r²SCAN+rVV10 predicts that Im-3m Mo(111) on top of C2/c CaGa4O7(20-1) (remark: this method failed a lab check: work of separation) has a work of separation of 2.31 J/m².
r²SCAN+rVV10 predicts that CoAl(110) bonded to fluorite-structured CaF2(111) (remark: this method failed a lab check: a work of adhesion's change between two substrates) has a work of separation of 0.42 J/m², a work of adhesion (at most twice the metal's surface energy) of 0.42 J/m² and a contact angle of 148 degrees.
r²SCAN+rVV10 gives P212121 Rb2S5(001) on top of C2/c Y2SiO5(10-1) a work of separation of 0.61 J/m², a shortest distance across of 2.77 Å and an interface dipole of -1.08 eV.
r²SCAN+rVV10 predicts that I-42d MgGeP2(110) on P-3m1 SrMg2Sb2(0001) has a work of separation of 0.79 J/m², a shortest distance across of 2.46 Å and an interface dipole of 0.93 eV.
r²SCAN+rVV10 predicts that Fm-3m CaF2(111) on top of R-3m Sb2Te2Se(0001) has a work of separation of 0.21 J/m², a shortest distance across of 3.16 Å and an interface dipole of -0.15 eV.
r²SCAN+rVV10 predicts that Pm-3m CsBr(110) on top of P-43m Cu3NbS4(110) has a work of separation of 0.59 J/m², a shortest distance across of 2.31 Å and an interface dipole of -1.17 eV.
r²SCAN+rVV10 predicts that Fm-3m VN(100) on Pa-3 PtP2(100) (remark: this method failed a lab check: work of separation) has a work of separation of 1.91 J/m².
r²SCAN+rVV10 gives I4/mmm SnF4(001) on top of Fdd2 PtF4(100) a work of separation of 0.44 J/m², a shortest distance across of 1.98 Å and an interface dipole of -0.69 eV.